PET-MAD-S 1.6 (machine-learned potential) gives an ordered CdS0.8Se0.2(100) slab (#44) (4.2 Å film) a surface energy of 0.36 J/m2.
MACE-MPA-0 (machine-learned potential) predicts that a monoclinic Cr3Se4(001) slab (17.2 Å film) has a surface energy of 0.96 J/m2.
GGA-PBEsol predicts that a MnFeNi(100) slab (#107) (6.1 Å film) (remark: doubtful) has a surface energy of 3.04 J/m2.
MACE-MPA-0 (machine-learned potential) predicts that the (100) surface of W3Ge2Si4 (C2/m) (11.8 Å film) has a surface energy of 1.89 J/m2.